Calculated properties

With r2SCAN, we obtain for Zn₂CdMgTe₄ [Amm2, #38] a hole mass (harmonic mean over directions) of 0.281 m_e.
Measurements on Sn (phase not stated) find a Debye temperature of 200 K (metallic tin). With PBEsol, we obtain for bct Sn [I4/mmm, #139] an elastic Debye temperature of 116.8 K.
Calculations on Ta6Mo [I4/mmm] (-3% biaxial strain in the (110) plane) with PET-OMat-S (machine-learned potential) yield an energy relative to the unstrained cell of 22.24 meV/atom and a mean in-plane stress, positive in tension of -7.267 GPa.
With TASK, we obtain for InAlTe2 [I-42d] a mean electron effective mass of 0.37 electron masses.